First-principles data

Y3O4Cl (Cmcm), N substituting for O (site 1 of 3), 1 in 16 by DD-RSH-CAM -> calculated max. energy gap near EF 4.473 eV, calculated E_LUMO − E_HOMO 4.473 eV, total spin magnetic moment of the cell 1 μB, max. atomic spin moment ms 0.754 μB
Pb2CdSTe2 (P-3m1) by optB86b-vdW (remark: doubtful: the gap is so narrow that the bands may be inverted) -> conduction-band effective mass 0.20 m0